Within r²SCAN, KBa3Hf2NbO10 in Amm2 is found to have a net moment of 0.00 μB per atom.
Within r2SCAN+rVV10, Cs2AuGa7 in R-3m, no. 166 is found to have a net moment of 0.00 μB per atom.
Within r²SCAN, Fe3Sn4 in C2/m, no. 12 is found to have a net moment of 0.00 μB per atom.
BaSnAs2 in I4/mcm, no. 140 was studied in r2SCANh, where its net moment equals 0.00 μB per atom.
Within r2SCAN+rVV10, bismuth disulfide in C2/m, no. 12 is found to have a net moment of 0.00 μB per atom.
Within r²SCAN, Pr2ZrIr in P4/nmm, no. 129 (remark: 4f moments left out) is found to have a net moment of 0.00 μB per atom.
Within HSE, Pb5O8 in R-3m is found to have a net moment of 0.00 μB per atom.
Within r2SCAN+rVV10, La3GaSe6 in Cmc21 is found to have a net moment of 0.00 μB per atom.
Ti3SnN2 in P63/mmc was studied in r²SCAN, where its net moment equals 0.00 μB per atom.
NaCa5Cr4Si5O20(AsO4) in I-4c2, no. 120 was studied in r2SCAN+U, where its net moment equals 0.00 μB per atom.
Within r2SCAN+rVV10, KPb5GaO12 in C2/m, no. 12 is found to have a net moment of 0.00 μB per atom.
Within r2SCAN+rVV10, Cd2Al6Te11 in P1, no. 1 is found to have a net moment of 0.00 μB per atom.
Within r2SCANh, Y4N2Te3 in Pnnm, no. 58 is found to have a net moment of 0.00 μB per atom.
Sr4Co3IrO12 in Im-3m was studied in r²SCAN, where its net moment equals 0.61 μB per atom.
Within r²SCAN, La2Pt in Pnnm, no. 58 is found to have a net moment of 0.00 μB per atom.
Within OFR2, Ti29N35 in P-1 is found to have a net moment of 0.00 μB per atom.
Within r2SCANh, CaUHf22O24N16 in P1, no. 1 is found to have a net moment of 0.00 μB per atom.
Nd32RhBi15Sb16 in Pm-3m was studied in r²SCAN (remark: 4f moments left out), where its net moment equals 0.00 μB per atom.
Within r²SCAN, Mg2SnGeN4 in I-4, no. 82 is found to have a net moment of 0.00 μB per atom.
Nb5WOs2 in P-4m2, no. 115 was studied in r²SCAN, where its net moment equals 0.00 μB per atom.
PbNi2Re2TeO14 in P3 was studied in r2SCAN+U+rVV10, where its net moment equals 0.00 μB per atom.
Zn(HF)F2·H2O in Cmc2_1, no. 36 was studied in HSE06+D3, where its net moment equals 0.00 μB per atom.
Ni7PdAl2 in P4/m, no. 83 was studied in r²SCAN, where its net moment equals 0.32 μB per atom.
Within r²SCAN, BaTh4(AsO4)6 in C2 is found to have a net moment of 0.00 μB per atom.
Within r²SCAN, LiTi3CN3 in Pmmm is found to have a net moment of 0.00 μB per atom.
LiSr5GdMg5O12 in P-1, no. 2 was studied in r²SCAN, where its net moment equals 0.00 μB per atom.
Within r²SCAN, epsilon-zirconium dihydride is found to have a net moment of 0.00 μB per atom.
Sc6WC6 in R-3 was studied in r²SCAN, where its net moment equals 0.00 μB per atom.
Y2Fe3Si5 in P4/mnc was studied in r²SCAN, where its net moment equals 0.00 μB per atom.
La2Os3Rh in P6_3/mmc, no. 194 was studied in r²SCAN, where its net moment equals 0.00 μB per atom.
Within r2SCAN+rVV10, Ga10Se13 in R3 is found to have a net moment of 0.00 μB per atom.
BiAlHf2Ti4O16 in P2/c, no. 13 was studied in r2SCAN+rVV10, where its net moment equals 0.00 μB per atom.